Simulation summary

Q: What does r2SCAN give for Ag₂O in Imma?
A: The highest Gamma-point phonon wavenumber of the calculated cell is 493.2 cm⁻¹.

Q: What does revM11 give for ZrS3 in P21/m (-1% uniaxial strain along [100])?
A: The computed Eg^dir is 7.098 eV.
As measured, unstrained ZrS3 (ZrSe3 type, P21/m) has a smallest direct gap of 2.57 eV (single crystal, E perpendicular to b, optical absorption).

Task: estimate the PET-OMat-S (machine-learned potential) result for HfMoGe₄ in C2/m (remark: without LO-TO splitting).
Answer: highest phonon wavenumber at q = 0 (without LO–TO splitting) 212 cm⁻¹

Task: estimate the PBEsol result for Zr6AlSn in P4/mmm.
Answer: heat of formation -0.37 eV per atom

Task: estimate the r2SCAN result for SrPd in R-3m (with the lattice vectors of SrCu).
Answer: lowest zone-centre optic mode frequency (negative when imaginary) 74.51 cm⁻¹

Task: estimate the PBEsol+SOC result for Fe₃Ag₃O₄ in R-3m (with the lattice vectors of Ag₃Au₃O₄).
Answer: magnetization M 1.10 μB/atom

Task: estimate the r2SCAN result for Ti3Mo in Cmmm.
Answer: electronic density of states near the Fermi level (within about 0.2 eV) 1.377 states/eV per atom

Task: estimate the LDA result for rutile SnO2 in P42/mnm (+3.6% uniaxial strain along [001], other dimensions held).
Answer: computed E_gap 0.64 eV
In experiments on unstrained SnO2 (rutile, P42/mnm), the band gap is 3.5 eV.